With HISS, we obtain for B on Si's site next to Pt on Si's site in diamond cubic Si [Fd-3m] (net spin 0 μB at charge +1 and 1 μB at charge 0) (remark: such values missed their lab check) an emission FWHM at 0 K for electron capture in charge state +1 of 0.11 eV and a full width at half maximum of the emission band at 0 K for hole capture at charge 0 of 0.10 eV.